HSE06 ΔSCF predicts that an O atom (bonded to 2 Si at 1.62 to 1.65 Å with an angle of 135°; 3.3 Å from the defect's centre; 1.1 Å into the amorphous SiO2 from the interface) at a Si vacancy (charge 0; 2.0 Å into the Si0.75Ge0.25 from the interface) in a stack of SiO₂/Si₀.₇₅Ge₀.₂₅(001) stack with the Si₀.₇₅Ge₀.₂₅ coherently strained to silicon (remark: atoms' shifts narrowly missed their lab check; one small model of the interface; the alloy is an ordered stand-in; atoms move off their sites) has a core-level O 1s binding-energy shift (relative to the mean line inside the amorphous SiO2 without the defect) of -0.72 eV.

dielectric-dependent r2SCAN hybrid on r2SCAN geometries gives N on Si's site at the C core of the 90° Shockley partial in SiC (F-43m) (Burgers vector 1/6⟨112⟩, line along ⟨110⟩, glide plane (111), core structure: glide set, with the double-period reconstruction, one defect per 12.3 Å of line) (remark: the same calculation in r2SCAN missed its lab check in Si) a binding energy to the dislocation (positive if they attract, charge +1) of 3.60 eV.

HSE06-D3(BJ)//r2SCAN+rVV10 gives the etch step H(g) → H (on the site's neighbour Si), with the surface's Si-Si parted (the first reaction of H• near the Sn-Si back bond of (*Si)2(*SiH)SnH; Sn in place of the reacting Si atom) on Si(100)-(2×1), with one H on each dimer atom (1.18 nm² cell) (remark: its k-points omit Γ, so the gap may be too wide) a calculated gap of the thin slab with its surface states (before the step) of 2.08 eV, a highest occupied level of the slab (before the step, relative to vacuum) of -5.39 eV, a lowest unoccupied level of the slab (before the step, relative to vacuum) of -3.31 eV and a calculated gap of the thin slab with its surface states (with the products adsorbed) of 1.18 eV.

RPBE on r2SCAN geometries predicts that copper diffusion by exchange with a vacancy in hexagonal NbSi₂ (niobium disilicide) (P6₂22) (substitutional on the Si site, paired with a Si vacancy, chemical potentials limited by the elemental phases or spontaneous vacancy formation, competing compounds neglected) (remark: the same calculation in r2SCAN missed its lab check; diffusion in real samples may be far faster) has an activation energy of diffusion with equilibrium vacancies (Nb-rich) of 2.30 eV and an activation energy of diffusion with equilibrium vacancies (Si-rich) of 3.09 eV.

r2SCAN + Kubo-Greenwood on PBEsol geometries predicts that bromine atoms randomly occupying ruthenium lattice sites in hexagonal Ru (ruthenium) (P6₃/mmc) (concentration of 6.2 per 100 host sites, no thermal vibrations, isotropic average) has a residual resistivity of 53.9 μΩ cm and a residual resistivity per defect concentration of 8.6 μΩ cm per % of sites.

DFT (r2SCAN) gives O-deficient site (V_O) with 2 H added, close to the a-Al₂O₃/a-SiO₂ interface (5.2 Å from interface 1 on the amorphous Al₂O₃ side) (remark: one site in one model; the passivant doesn't stay bonded at the defect; includes a wider rearrangement of the stack; an unsure charge correction; the same calculation in HSE06 missed its lab check) a transition level above valence band of amorphous Al2O3 (+4/+2) of 1.30 eV.

r2SCAN on HSE06 geometries predicts that Na on Al's site in wurtzite AlN (P63mc) (charge -1, spin 1/2, about Cs symmetry, nucleus: Al with 4 N at 1.87 to 1.88 Å, 1.88 Å from the atom with the most spin, mean of 2 alike) has a quadrupole coupling eQVzz/h of ²⁷Al of 3.62 MHz and a net spin on the atom (in its Voronoi cell) of -0.004 electrons.

LAK on r2SCAN geometries gives a Ga atom (bonded to 4 O; 3.74 Å from the defect) at an O vacancy (charge +2; the missing O was bonded to 3 Ga; nearest metals Ga at 1.6 Å, Ga at 2.5 Å, Ga at 2.7 Å, Ga at 3.2 Å and Ga at 3.3 Å) in non-crystalline Ga₂O₃ (remark: such values missed their lab check; a learned potential made the glass) a quadrupole coupling C_Q of ⁷¹Ga of -10.9 MHz.

LDA + Kubo-Greenwood on PBEsol geometries gives magnesium atoms randomly occupying aluminum lattice sites in cubic RhAl (rhodium aluminide) (Pm3̄m) (6.1 defects per 100 lattice sites, i.e. 12% of the Al sublattice, static lattice, directionally averaged) (remark: over 15% unsure, as the sampled cells differ; the extrapolation to zero broadening is over 20% unsure; the cells have too few levels near the Fermi level for a sure extrapolation; may be somewhat high, as the method gives the perfect crystal a resistivity too) a residual resistivity of 4.5 μΩ cm and a residual resistivity per defect concentration of 0.73 μΩ cm per % of sites.

rev-vdW-DF2 gives the band of the antisymmetric deformation of CH3 bonded to Si (6 modes per cell) at the reacting site before the step O-SiMe3* + ZrCl4 → O-ZrCl3* + SiMe3Cl (earlier: SiMe3(NMe2) binds at O-H and loses NMe2 as HNMe2) on hydroxylated α-cristobalite SiO₂(101) (single silanols, 4.9 OH/nm²) (cell covering 1.6 square nanometres) (remark: not checked against measurements) an infrared intensity (per cell, field normal to the surface) of 9.1 km/mol.

RPBE gives Cu at the Σ3(112)[11̄0] symmetric tilt GB in fcc Rh (segregant areal density 1.41 nm^-2) (remark: the same calculation in r2SCAN missed its lab check) a segregation energy from its most stable site in bulk Rh (negative if bound) (most stable site) of -0.12 eV.

r2SCAN+rVV10 with HSE06 band edges predicts that silver replacing germanium (Ag_Ge) in triclinic Ge₄Se₃S (P1̄) (ordered alloy, Wyckoff 2i, coordinated by 1 S and 2 Se at an average distance of 2.53 Å, most favourable growth limit, chemical potentials relative to the elemental phases of 0 eV (Ag) and 0 eV (Ge)) (remark: a lower state may be missing; not checked against measurements) has a formation energy with Fermi level at valence band top (charge -2) of 2.70 eV and a formation energy with Fermi level at valence band top (charge -3) of 3.77 eV.

DFT (r2SCAN) gives a scandium–scandium defect pair (Sc_Zr–Sc_Zr) in baddeleyite (zirconium dioxide) (global-minimum configuration found for each charge state) (remark: not checked against measurements) a relaxation volume (charge 0) of -1.4 Å³, a slope of the formation energy with tensile biaxial strain in the (001) plane (charge 0) of -1 meV/% and a slope of the formation energy with tensile strain under uniaxial stress along [100] (charge 0) of -15 meV/%.

r2SCAN+rVV10 gives the etch step (*C)2(*CF)CF + F(g) → (*C)2CF2 + *CF• (F• breaking the C-C dimer bond) on F-saturated diamond(100)-(2×1) dimer rows, one F per dimer atom (simulation cell with a 1.01 nm² cross-section parallel to the surface) a zero-point correction to the activation barrier (from the adsorbed state) of 0.01 eV, a zero-point correction to the transition-state energy (relative to the separated reactants) of 0.02 eV, a zero-point correction to the adsorption energy before reaction of 0.01 eV and a zero-point correction to the reaction energy (from the separated reactants to the product) of 0.09 eV.

r2SCAN+rVV10//rev-vdW-DF2 gives the reaction Co(tmeda)Cl2* + SiH3* → Co(tmeda)Cl* + SiH3Cl* on Co/Si-terminated CoSi2(110) (tmeda: tetramethylethylenediamine) (remark: the same calculation in rev-vdW-DF2 missed its lab check; only an estimate, as no saddle converged; further bonds break past the saddle; the top lies below the separated reactants or products) an activation barrier from the separately adsorbed reactants of 0.24 eV.

ωB97M-V//ωB97X-D3(BJ) gives the gas-phase dissociation Se(NHMe)(NEtMe) → Se(NEtMe) + NHMe (remark: not checked against measurements) a bond dissociation energy at 0 K of 1.99 eV.

r2SCAN molecular dynamics predicts that one impact of a neutral 25 eV Ar atom on β-Si₃N₄(0001) terminated by 6.0 NH₂ and 6.0 NH per nm², dosed with 5.3 HCl per nm² (incident along the normal, on a line that passes 1.56 Å from Cl 2.5 Å above the top and 0.60 Å from H 0.7 Å above the top, slab at 0 K) (remark: not checked against measurements; a longer run might end differently; one trajectory, not a mean) has a number of the slab's bonds left broken (between the atoms that remain, after relaxing) of 0.00 and a number of new bonds in the slab (between the atoms that remain, after relaxing) of 0.00.

r2SCAN+rVV10 gives cobalt replacing germanium (Co_Ge) in cristobalite-like germanium diselenide (I4̄2d) a Bader charge of the Co atom (defect charge -2) of 0.75 e.

HSE06 on r2SCAN geometries gives an O atom (bonded to 1 In, 1 Ga and 1 Zn; 3.01 Å from the defect) at interstitial H (charge +1; as a hydroxyl; nearest metals Ga at 2.4 Å, Ga at 2.5 Å, Zn at 2.9 Å, In at 3.1 Å and Ga at 3.2 Å) in In-Ga-Zn oxide (amorphous, 1:2:1 metal atomic ratio) (remark: such values missed their lab check; a learned potential made the glass) a quadrupole coupling C_Q of ¹⁷O of 4.26 MHz.

DD-r2SCAN gives cobalt replacing zinc (Co_Zn) in ZnO (zinc oxide) (total magnetic moment 4 μB for q = +1 and 3 μB for q = 0) (remark: such values missed their lab check) an emission width at 0 K (electron capture at charge +1) of 0.57 eV.

transition-state theory on RPBE//r2SCAN+rVV10 predicts that the reaction ZnEt* → Zn* + Et* (further dissociation; following ZnEt2 → ZnEt* + Et*; the grafted Zn is bonded to three Co of the surface) on clean Co(0001) (cell cross-section 0.84 nm² parallel to the surface) (remark: not checked against measurements) has a log10 of the rate constant of crossing the barrier in s⁻¹ (100 °C) of -2.9, a log10 of the rate constant of crossing the barrier in s⁻¹ (200 °C) of 0.3, a log10 of the rate constant of crossing the barrier in s⁻¹ (300 °C) of 2.5 and a log10 of the rate constant of crossing the barrier in s⁻¹ (400 °C) of 4.0.

CCSD(T)//ωB97X-D3(BJ) gives the gas-phase dissociative electron attachment e⁻ + PtCp(OH) → PtCp⁻ + OH (remark: not checked against measurements) a thermochemical threshold energy at 0 K of 2.39 eV.

r2SCAN+rVV10 predicts that the reaction NH3 → NH2* + H* (dissociative adsorption) on bare anatase TiO2(101) (1.16 nm² cell) (remark: charges from the smooth valence density) has a total Bader charge of the atoms that came from the gas (at the transition state) of 0.16 e and a total Bader charge of the atoms that came from the gas (with the products adsorbed) of 0.19 e.

r2SCAN+rVV10 with HSE06 band edges predicts that beryllium replacing germanium (Be_Ge) in alpha-germanium selenide (μ_i = μ_i(pure element) for every species) (remark: not checked against measurements) has a formation energy with Fermi level in mid gap of -0.58 eV and a most stable charge with Fermi level in mid gap of 0.00 e.

r2SCAN ΔSCF on r2SCAN+rVV10 geometries predicts that a surface Ga atom (bonded to 3 As, and to N of the adsorbate; 0.3 Å below the adsorbate-free surface's top heavy atom; one of 2 alike) beside intact adsorbed Hf(NMe2)4 on bare GaAs (110) substrate (adsorbed at a surface density of 0.74 × 10¹⁴ per cm²) (remark: its lab check passed, but had no case like this) has a core-level Ga 2p3/2 binding-energy shift (relative to the substrate's own line) of 0.01 eV, an initial-state part of the Ga 2p3/2 shift (relative to the substrate's own line) of -0.24 eV and a final-state (screening) part of the Ga 2p3/2 shift (relative to the substrate's own line) of 0.25 eV.

RPBE on rescaled r2SCAN geometries predicts that an extra He atom in amorphous Ti42Si8N50 (in one cell, at the highest saddle of the easiest endless path, with nearby atoms Ti 1.88, Ti 1.96, Ti 2.07 Å away, without zero-point energy) (remark: not checked against measurements; for H in metallic glasses such barriers are mostly above the measured ones; a learned potential made the glass) has an activation energy of permeation (per atom, from He gas) of 3.00 eV and an activation energy of diffusion of 2.39 eV.

PBEsol on r2SCAN geometries predicts that iridium diffusion by exchange with a vacancy in hexagonal TaN (tantalum nitride) (P6̄m2) (substitutional on the Ta site, paired with a Ta vacancy, chemical potentials limited by the elemental phases or spontaneous vacancy formation, competing compounds neglected) (remark: the same calculation in r2SCAN missed its lab check; may not be converged with the cell's size; diffusion in real samples may be far faster) has an activation energy of diffusion with equilibrium vacancies (Ta-rich) of 6.11 eV and an activation energy of diffusion with equilibrium vacancies (N-rich) of 3.44 eV.

HISS predicts that interstitial O near the interface of amorphous HfO2 on amorphous In3GaZn2O8 (5.4 Å into the amorphous In3GaZn2O8 from interface 2, bonded to 2 O at charge +2, bonded to 2 In + 1 Zn at charge -2) (remark: one site in one model; shallow levels aren't counted; includes a wider rearrangement of the stack; the defect moves or rebonds away from this site; its depth differs with its charge) has a stable charge with the Fermi level at the VBM of amorphous In3GaZn2O8 of 2 e and a stable charge with the Fermi level at the CBM of amorphous In3GaZn2O8 of -2 e.

r2SCAN+rVV10 gives the band of the up-and-down vibration of H bonded to three Mo (mixed with the in-plane vibration of H bonded to three Mo; 2 modes per cell) at the reacting site after the step H2 → H* + H* (H2 dissociates at a bond to H) on θ_O = 0.5 ML on Mo(110), threefold hollow sites, (2×1) (cell covering 1.1 square nanometres) (remark: such values missed their lab check in r2SCAN+rVV10; the product may have lower forms) a harmonic wavenumber (intensity-weighted mean) of 1340 cm-1 and a harmonic wavenumber with D in place of H of 948 cm-1.

r2SCAN+rVV10 predicts that a C atom (in C8H24HfN4; bonded to 3 H and N; C-N 1.45 Å; one of 6 alike) of reacted Hf(NMe2)4 (turned into C8H24ClHfN4 (with Cl from the slab, on Ge)) on (2×1)-reconstructed Ge(100) surface with each dimer atom capped by one Cl (adsorbed at a surface density of 0.78 × 10¹⁴ per cm²) (remark: other products may be lower) has a shortest bond length C-H of 1.09 Å, a longest bond length C-H of 1.10 Å and a height above the adsorbate-free surface's top heavy atom of 3.5 Å.

RPBE//rev-vdW-DF2 gives CH₃_ads → CH₂_ads + H_ads on aluminum-terminated Ni₂Al₃(101̄1) an activation barrier from the adsorbed reactant of 1.50 eV.

DD-PBE0 on HSE06 geometries gives a silicon–hydrogen defect pair (Si_Hf–Hᵢ) in o-hafnia (Pca2₁) (q = 0, S = 1/2, approximately C1 symmetry) (remark: this charge is never the stable one; the electron may be partly the host's own) a net spin on all the H atoms of 0.22 electrons, a net spin on all the Hf atoms of 0.03 electrons, a net spin on all the O atoms of 0.36 electrons and a net spin on all the Si atoms of 0.39 electrons.